r²SCAN run on Al-decorated (10-11)[1-210] symmetric tilt grain boundary in hcp Ru, sitting substitutionally on Ru positions, solute excess counted as 1.52 solute atoms per nm² finished: shortest Al-Ru distance = 2.55 Å, Bader charge of the Al solute = 2.07 e, expansion normal to the boundary, relative to the clean one = -0.01 Å